With RPBE-D3//r²SCAN+rVV10, we obtain for TiI4/hydroxylated α-Al2O3(0001), bridging OH density 15.3 nm⁻² (coverage 0.73 per nm², intact) (remark: not checked against measurements) an adsorbate binding energy E_b (more negative = stronger binding) of -1.48 eV. With DD-RSH-CAM, we obtain for In on Be's site in wurtzite BeO [P63mc] (remark: the host's gap may be too wide; this method missed its lab check) a (−3/−1) thermodynamic transition level above the valence band edge of 10.43 eV and a (−3/−1) thermodynamic transition level below the conduction band edge of 1.25 eV. Calculations on gaseous Mg(acac)2(NCMe) (NCMe: acetonitrile, acac: acetylacetonato) with PBE0-D3(BJ) yield an electric dipole moment of 6.24 D, a HOMO level of -5.96 eV, a calculated E_LUMO − E_HOMO of 5.34 eV, a zero point energy of 715.7 kJ mol⁻¹, a standard molar entropy at 298 K of 677 J/(mol K) and an ω of the strongest IR band (harmonic) of 1666 1/cm. With a collision-limit estimate on PBE0-D3(BJ), we obtain for the gas-phase reaction MoO2 → MoO + O (remark: not checked against measurements) a log₁₀ of the upper-bound high-pressure-limit rate coefficient in s⁻¹ at 200 °C of -50.0, a log₁₀ of the upper-bound high-pressure-limit rate coefficient in s⁻¹ at 300 °C of -38.4 and a log₁₀ of the upper-bound high-pressure-limit rate coefficient in s⁻¹ at 400 °C of -30.2. Calculations on the band of the Hf-Cl stretch of Cl bonded to Hf (one mode per cell) at the reacting site after the step HfCl4 → HfCl3* + Cl* on bare α-quartz SiO2(0001), closed by siloxane bridges (1.4 nm² cell) with rev-vdW-DF2 (remark: not checked against measurements; the product may have lower forms) yield an integrated IR absorption intensity per cell, polarised along the surface normal of 17 km/mol. With r²SCAN+rVV10, we obtain for the etch step COF2(g) → COF (on 1 Al and 1 N) + F (on 1 Al) (COF2 breaking its C-F bond) on bare AlN(10-10) (0.93 nm² cell) a ΔZPE_rxn (separated reactants → product) of 0.03 eV. With DFT-r2SCAN, we obtain for bulk Ge (Fd-3m) containing B_Ge defects at a site fraction of 1.85% (8.1×10²⁰ cm⁻³) (periodic array of neutral dopants, at the undoped r2SCAN lattice) (remark: not checked against measurements) a calculated E_g(strained) − E_g(unstrained) for the dopant-induced lattice strain alone of 0.059 eV. With rev-vdW-DF2//r²SCAN+rVV10, we obtain for dicobalt hexacarbonyl tert-butylacetylene adsorbed on a free monolayer of MoS2, with one top S in 16 missing (coverage 0.72 per nm², intact) (remark: not checked against measurements) an adsorbate binding energy E_b (more negative = stronger binding) of -0.84 eV. Calculations on an O atom (neighbours Ga at 1.84 Å (which has 3 O), Zn at 1.95 Å (5 O), Zn at 1.98 Å (5 O); 2.53 Å from the defect) at an O vacancy (charge 0; the missing O was bonded to 1 In, 1 Ga and 2 Zn; nearest metals Ga at 1.5 Å, Zn at 1.7 Å, In at 2.3 Å, Zn at 2.6 Å and Zn at 3.3 Å) in InGaZnO4 (amorphous) with HSE06 on r²SCAN geometries (remark: such values missed their lab check; a learned potential made the glass) yield an oxygen-17 quadrupolar coupling C_Q of -3.81 MHz and a η_Q of 0.86. Calculations on an O atom (bonded to 2 Si at 1.59 to 1.65 Å with an angle of 136°; 2.7 Å from the defect's centre; 0.6 Å into the amorphous SiO2 from the SiO2/HfO2 interface nearest the channel's upper face) at an O vacancy (charge 0; 2.7 Å into the amorphous SiO2 from the SiO2/HfO2 interface nearest the channel's upper face) in a stack of HfO2/SiO2 gate stack on Si(001) with r²SCAN ΔSCF on HSE06 geometries (remark: atoms' shifts narrowly missed their lab check; one small model of the interface) yield a ΔBE (O 1s, same atom, with defect minus without) of -0.34 eV. With PBE0-D3(BJ), we obtain for gaseous MnI3 an electric dipole moment of 1.87 D, a HOMO level of -7.28 eV, a calculated E_LUMO − E_HOMO of 2.07 eV, a zero point energy of 4.5 kJ mol⁻¹, a standard molar entropy at 298 K of 405 J/(mol K) and an ω of the strongest IR band (harmonic) of 300 1/cm. Calculations on Al(CH3)I* → AlI* + CH3* on Al-terminated Al3Ti(110) with RPBE//rev-vdW-DF2 (remark: this method puts whole depositions too far uphill) yield a ΔE of reaction with adsorbates at infinite separation of 0.39 eV. Calculations on COOH(ads) → CO2(ads) + H(ads) on the Ru(0001) surface with RPBE//rev-vdW-DF2 yield an E_a from the adsorbed reactant of 1.15 eV. Calculations on the gas-phase reaction Ni(vtms)(CO)3 → Ni(vtms)(CO)2 + CO (vtms: vinyltrimethylsilane) with a collision-limit estimate on r²SCAN-D4//PBE0-D3(BJ) (remark: not checked against measurements) yield a log₁₀ of the upper-bound high-pressure-limit rate coefficient in s⁻¹ at 200 °C of 7.7, a log₁₀ of the upper-bound high-pressure-limit rate coefficient in s⁻¹ at 300 °C of 9.5 and a log₁₀ of the upper-bound high-pressure-limit rate coefficient in s⁻¹ at 400 °C of 10.7. Calculations on the reaction Si-CH3 + HF → Si-F + CH4 of one molecule with one Si-CH3 bond in carbon-doped oxide (SiCOH) with one CH3 per Si (amorphous Si22C22O33H66 model) (at one 1.84 Å bond picked as typical, with the attacked Si bonded to 3 O and 1 C, and the leaving C to 3 H and 1 Si at angles of 109°, 111° and 113° to the bond, with the molecule beside it, before it reacts) with r²SCAN+rVV10 (remark: the glass is a bond-switching model) yield an attacked-Si Bader charge of 3.15 e, a Bader charge of the leaving carbon of -0.78 e, a Bader charge q of the F from the incoming molecule of -0.80 e and an AIM charge on the hydrogen atom being transferred of 0.75 e. With DFT-PBEsol, we obtain for orthorhombic CuZrGe [Pnma] (r2SCAN structure, axes b < a < c) an a-axis ρ₀λ figure of merit in the constant-mean-free-path approximation of 14.0 ×10⁻¹⁶ Ω m², a ρλ along the b axis at constant λ of 25.8 ×10⁻¹⁶ Ω m², a resistivity–mean free path product for transport along c, constant-λ approximation of 24.7 ×10⁻¹⁶ Ω m² and a product of bulk resistivity and electron mean free path ρ_0λ (constant λ, conductivity averaged over directions) of 19.9 ×10⁻¹⁶ Ω m². With DFT-HSE06, we obtain for a defect pair of a silicon vacancy and chlorine on the carbon site in 4H-carborundum (4H polytype, charge +1, spin 1, on the hexagonal site of Si and the quasi-cubic site of C, about Cs symmetry, nucleus: Si with 4 C at 1.83 to 1.91 Å, 3.18 Å from the atom with the most spin, mean of 2 alike) a spin density integrated over the atom's Voronoi cell of 0.003 electrons, a l = 0 projected spin population in the atom's PAW sphere of -0.002 electrons, an atomic p spin population ρ_p (PAW sphere) of -0.005 electrons and a N_d↑ − N_d↓ in the atom's PAW sphere of 0.006 electrons. With transition-state theory on optB88-vdW//r²SCAN+rVV10, we obtain for bis(ethylcyclopentadienyl)ruthenium adsorbed on a full inhibitor layer of butylphosphonic acid (bound by BuPO3H2 → PC4H10O3* + ½ H2; 5.9 per nm²) on clean Mo(110) surface (1.54 nm² cell) (remark: not checked against measurements; with estimated vibrations) a log10 of the rate coefficient for molecular desorption in s⁻¹ at 150 °C of 11.4 and a log10 of the rate coefficient for molecular desorption in s⁻¹ at 250 °C of 12.7. Calculations on mercury on the silicon site in beta-trisilicon tetranitride (in its lowest form at each charge) with DFT-HSE06 (remark: the supercell may bias an open shell's anisotropy; not checked against measurements) yield a change in defect formation energy at -1.5% volumetric strain under hydrostatic deformation, charge state -1, Fermi level at the VBM of 368 meV, a change in defect formation energy at +1.5% volumetric strain under hydrostatic deformation, charge state -1, Fermi level at the VBM of -366 meV, a formation energy at -2% (001) biaxial strain relative to the unstrained crystal, charge state -1, Fermi level at the valence band maximum of 646 meV, a change in defect formation energy at -1% strain under uniaxial stress along [100] for charge state -1, most favorable orientation, Fermi level at the VBM of 7 meV and a change in defect formation energy at +1% strain under uniaxial stress along [100] for charge state -1, most favorable orientation, Fermi level at the VBM of -179 meV. Calculations on gaseous AsMe (name: methylarsenic) with ωB97M-V//ωB97X-D3(BJ) yield a cation energy change on optimisation from the neutral molecule's geometry of -0.08 eV and an energy change of the anion on relaxation from the neutral geometry of -0.04 eV. With DLPNO-CCSD(T)/CBS//B3LYP-D4 plus ωB97M-V/SMD solvation, we obtain for the aqueous reaction H3PO4 + Si(OH)2(GeH3)2 → Si(OH)2(GeH3)(OP(O)(OH)2) + GeH4 (undissociated molecules at 1 mol/L in pure water, no explicit solvent) (remark: checked against only a few measurements) a Gibbs free energy of reaction at 25 °C of -104.2 kJ mol⁻¹. With transition-state theory with Eckart tunneling on PW6B95-D3(BJ)//ωB97X-D3(BJ), we obtain for the gas-phase ligand-exchange reaction MoOCl4 + SiH2Cl2 → MoH(O)Cl3 + SiHCl3 (remark: not checked against measurements) a log₁₀ of the rate coefficient in cm³ molecule⁻¹ s⁻¹ at 100 °C in the high-pressure limit of -23.9, a log₁₀ of the rate coefficient in cm³ molecule⁻¹ s⁻¹ at 200 °C in the high-pressure limit of -22.1, a log₁₀ of the rate coefficient in cm³ molecule⁻¹ s⁻¹ at 300 °C in the high-pressure limit of -20.9 and a log₁₀ of the rate coefficient in cm³ molecule⁻¹ s⁻¹ at 400 °C in the high-pressure limit of -20.0. With ωB97X-D3(BJ), we obtain for a reaction intermediate of Mo(CO)5 + SiH4 → MoH(SiH3)(CO)5 (oxidative addition, gas phase) (singlet, with both the old and the new bonds) a silicon–hydrogen distance for the bond that the reaction cleaves of 1.59 Å, a bond order (Mayer) of the Si–H bond broken on going from reactants to products of 0.59, a r_Mo–Si (bond formed during the reaction) of 2.76 Å, a MBO(Mo–Si) for the bond formed during the reaction of 0.40, a r_Mo–H (bond formed during the reaction) of 1.84 Å and a MBO(Mo–H) for the bond formed during the reaction of 0.34. With transition-state theory on rev-vdW-DF2//r²SCAN+rVV10, we obtain for TiCl4 adsorbed on a full inhibitor layer of bis(dimethylamino)dimethylsilane (bound by SiMe2(NMe2)2 → SiC4H12N* + C2H6N*; 1.1 per nm²) on bare TiN(100) (1.78 nm² cell) (remark: not checked against measurements; with estimated vibrations) an activation energy of non-dissociative desorption at 250 °C (Arrhenius) of 2.46 eV, a log10 of the rate coefficient for molecular desorption in s⁻¹ at 150 °C of -11.1, a log10 of the rate coefficient for molecular desorption in s⁻¹ at 250 °C of -5.5 and a log10 of the rate coefficient for molecular desorption in s⁻¹ at 350 °C of -1.7.